DFT results

[HSE06] LiTlMgZnS4 in I-4: computed lowest direct bandgap = 2.68 eV, computed SOC-corrected band gap = 2.66 eV
[G₀W₀@r2SCAN] CaAlSnN3 in Pmc21, start: r²SCAN: smallest direct energy gap from single-shot GW with r²SCAN orbitals and eigenvalues = 2.96 eV, ΔE_g (direct minus fundamental, G0W0 from r²SCAN) = 0.00 eV